CsKRb2Mg4P4 in I4mm (+2% biaxial strain in the (100) plane) was studied in r²SCAN, where its static k value equals 11.
ZrFeCo4 in F-43m was studied in EAM (force field), where its bulk elastic modulus equals 194 GPa.
Within r²SCAN+D3(BJ), K2UO4 in I4/mmm (remark: without LO-TO splitting) is found to have a highest-frequency Γ mode without LO–TO splitting of 694 1/cm.
thortveitite (Sc2Si2O7) in C2/m (at 6 GPa) was studied in HSE06+BSE, where its electron–hole binding energy of the lowest direct excitonic state equals 1.148 eV, its energy of the first bright exciton equals 6.025 eV and its BSE refractive index at 589 nm equals 1.878. Experiment gives Sc2Si2O7 (thortveitite, C2/m) at ambient pressure a refractive index of 1.793 (single crystal, at 589 nm, middle principal value).
Within HSE12s, rhombohedral Al₄NAs₂P in R3m, #160 is found to have a bulk elastic modulus of 95 GPa.
Mg5ZnO6 in Amm2 was studied in GGA-PBEsol (remark: without LO-TO splitting), where its highest-frequency Γ mode without LO–TO splitting equals 622 1/cm.
orthorhombic Pd₈CuAu in Cmmm, #65 was studied in EAM (force field), where its isotropic aggregate VS equals 1.928 km s⁻¹ and its θD^el equals 264.7 K.
SrCaLa2Au in P4/mmm was studied in HSE, where its formation energy per atom equals -0.2 eV/atom.
orthorhombic Mo₃AlGa₂Sb₃ in Fmm2, #42 (-1.6% biaxial strain in the (100) plane) was studied in PET-OMAD-S (machine-learned potential), where its volume per atom equals 16 Å3/atom.
trigonal Ga₄B₂As₃Sb₃ in P3m1, #156 was studied in GGA-PBEsol (remark: doubtful: differences from other cells or methods may come from unequal k-meshes, smearings or other settings; without LO-TO splitting), where its highest-frequency Γ mode without LO–TO splitting equals 611 1/cm.
Within r²SCAN+D3(BJ), Cd3N2 in P-3m1 is found to have a density of states within about 0.2 eV of the Fermi energy of 0.085 states/eV per atom.
Within DD-PBE0, Ag2InGaSe2Te2 in C2 is found to have a calculated smallest valence-to-conduction band gap at the same k-point of 0.886 eV.
Within GGA-PBEsol, orthorhombic Mg₂Cd₄S₅Se in Pmm2, #25 (remark: without LO-TO splitting) is found to have a highest-frequency Γ mode without LO–TO splitting of 310 1/cm.
Within r²SCAN, tetragonal Ga₄AlN₅ in I4̄m2, #119 (at 2 GPa) is found to have an a of 3.158 Å, a unit-cell edge length c of 22.29 Å, a ρ of 5.617 g cm⁻³, an average distance from each atom to its closest neighbor of 1.926 Å, a shortest Al–neighbor distance in the first coordination shell of 1.890 Å and a longest Al bond length in the first coordination shell of 1.890 Å.
trigonal Ce₂O₂Se in P3̄m1, #164 was studied in PBEsol+SOC, where its density of states within about 0.2 eV of the Fermi energy equals 2.200 states/eV per atom, its largest on-site spin moment equals 0.813 μ_B and its max. abs. orbital moment on a single atom equals 0.672 μ_B.
tetragonal LuZrTi₂P₂ in I4mm, #107 was studied in r²SCAN, where its density of states within about 0.2 eV of the Fermi energy equals 0.669 states/eV per atom.